Formula & Space group & System & Method & Calculated bandgap [eV] \\
\hline
Al$_2$AuPt$_2$Ru & P$\bar{4}$m2, #115 & using the RuPt$_2$CuAl$_2$ cell parameters & HSE06 & 0.00 \\